First-principles data

## Sc<sub>2</sub>Se<sub>2</sub>Te (#71), ε<sub>biax</sub> = +1.5% in the (100) plane
AM05 results
E(ε) − E(0): 3.724 meV/atom
average in-plane stress (tensile positive): 1.488 GPa

## α′-Ag3In (Pm-3m), +3.6% shear strain between [110] and [001]
r²SCAN+rVV10 results
remark: doubtful
E(ε) − E(0): 1.789 meV/atom

## NaLiSrSiO<sub>4</sub> (#82), (001) biaxial strain, ε<sub>∥</sub> = -3%, ε<sub>⊥</sub> = 0
AM05 results
E(ε) − E(0): 15.66 meV/atom
average in-plane stress (tensile positive): -7.608 GPa

## HgTe (F-43m), -1.5% uniaxial strain along [110]
Stillinger-Weber (force field) results
E(ε) − E(0): 0.974 meV/atom
applied uniaxial stress (σ > 0 for tension): -0.615 GPa

## Co<sub>2</sub>Si (#225), ε<sub>biax</sub> = -1% in the (001) plane
DFT-HSE06 results
remark: doubtful
E(ε) − E(0): -292.0 meV/atom
average in-plane stress (tensile positive): 4.986 GPa

## cubic BAs (#216), +1% [001] uniaxial strain
SCAN+rVV10 results
E(ε) − E(0): 1.122 meV/atom
applied uniaxial stress (σ > 0 for tension): 2.663 GPa

## Pb<sub>4</sub>CdSTe<sub>4</sub> (#160), +2.4% [11-20]/[1-100] shear strain
DFT-PBEsol results
E(ε) − E(0): 1.120 meV/atom
shear stress τ: 0.494 GPa

## PbB<sub>2</sub>SnO<sub>6</sub> (#148), +3% [0001] uniaxial strain
optPBE-vdW results
E(ε) − E(0): 2.234 meV/atom
applied uniaxial stress (σ > 0 for tension): 2.140 GPa

## RbBa2TaO5 (Immm), +0.8% biaxial strain in the (010) plane
SevenNet-l3i5+D3(BJ) (machine-learned potential) results
E(ε) − E(0): 1.361 meV/atom
average in-plane stress (tensile positive): 1.494 GPa

## MgMoN<sub>2</sub> (#194), (10-10) biaxial strain, ε<sub>∥</sub> = +4.5%, ε<sub>⊥</sub> = 0
DFT-PBEsol results
E(ε) − E(0): 68.09 meV/atom
average in-plane stress (tensile positive): 22.75 GPa

## Ga<sub>2</sub>AsSb (#156), +2.4% [11-20] uniaxial strain
DFT-HSE06 results
E(ε) − E(0): 4.938 meV/atom
applied uniaxial stress (σ > 0 for tension): 2.475 GPa

## W5Mo4 (I4/mmm), -1% biaxial strain in the (100) plane
PET-OMAD-S (machine-learned potential) results
E(ε) − E(0): 4.416 meV/atom
average in-plane stress (tensile positive): -4.616 GPa

## PtS (#84), ε<sub>biax</sub> = +1.5% in the (001) plane
DFT (LDA) results
E(ε) − E(0): 5.761 meV/atom
average in-plane stress (tensile positive): 3.627 GPa

## B3 ZnO, -1.2% [001] uniaxial strain
Tersoff (force field) results
E(ε) − E(0): 0.474 meV/atom
applied uniaxial stress (σ > 0 for tension): -0.987 GPa

## Rh<sub>2</sub>Ni<sub>3</sub> (#71), ε<sub>biax</sub> = -1.5% in the (100) plane
SevenNet-l3i5 (machine-learned potential) results
E(ε) − E(0): 6.179 meV/atom
average in-plane stress (tensile positive): -5.247 GPa

## Al<sub>3</sub>P<sub>2</sub>As (#44), ε<sub>biax</sub> = +0.8% in the (001) plane
DFT-r2SCAN results
E(ε) − E(0): 1.109 meV/atom
average in-plane stress (tensile positive): 1.041 GPa

## TiFeNiAl (#216), ε<sub>biax</sub> = +1.5% in the (001) plane
EAM (force field) results
E(ε) − E(0): 1.123 meV/atom
average in-plane stress (tensile positive): 0.920 GPa

## PdPtAgGa (#139), ε<sub>biax</sub> = -1% in the (001) plane
MACE-MPA-0 (machine-learned potential) results
E(ε) − E(0): 1.003 meV/atom
average in-plane stress (tensile positive): -1.049 GPa

## Ba2Nb2O7 (C2/m), +1.5% uniaxial strain along [010]
DFT (LDA) results
E(ε) − E(0): 0.149 meV/atom
applied uniaxial stress (σ > 0 for tension): 0.174 GPa

## Sr<sub>3</sub>Ga<sub>3</sub>Ge<sub>2</sub>SbO<sub>14</sub> (#150), ε<sub>biax</sub> = +3% in the (0001) plane
DFT-PBEsol results
E(ε) − E(0): 11.39 meV/atom
average in-plane stress (tensile positive): 4.328 GPa

## ZrSn<sub>2</sub>S<sub>3</sub>Se<sub>3</sub> (#156), +1.5% [11-20] uniaxial strain
r²SCAN+D3(BJ)-ATM results
E(ε) − E(0): 1.899 meV/atom
applied uniaxial stress (σ > 0 for tension): 1.621 GPa

## Al<sub>2</sub>PAs (#160), ε<sub>biax</sub> = +2.25% in the (0001) plane
GFN1-xTB (tight binding) results
E(ε) − E(0): 9.326 meV/atom
average in-plane stress (tensile positive): 2.984 GPa

## As<sub>4</sub>S<sub>3</sub>O (#1), ε<sub>biax</sub> = +1.5% in the (001) plane
PET-OMAD-S+D3(BJ) (machine-learned potential) results
E(ε) − E(0): 2.439 meV/atom
average in-plane stress (tensile positive): 1.291 GPa

## KNaCu2Se2 (P-3m1), -2% biaxial strain in the (0001) plane
DFT-PBEsol results
E(ε) − E(0): 9.194 meV/atom
average in-plane stress (tensile positive): -3.568 GPa